Simulation summary

| formula | case | functional | remark | Zr-91 spin-dipolar hyperfine constant A_dip (A∥ = A_iso + 2A_dip) [MHz] |
|---|---|---|---|---|
| m-zirconium(IV) oxide | Sc_Zr-V_O pair, charge 0, spin 1/2, on the O site with 3 Zr at a mean 2.09 Å, about C1 symmetry, nucleus: Zr with 6 O at 2.04 to 2.26 Å, 3.45 Å from the atom with the most spin | PBEsol on HSE06 geometries | hardly checked against measurements for such a metal; the orbital term is left out, and may be large; the isotropic part lacks core polarization | -11.4 |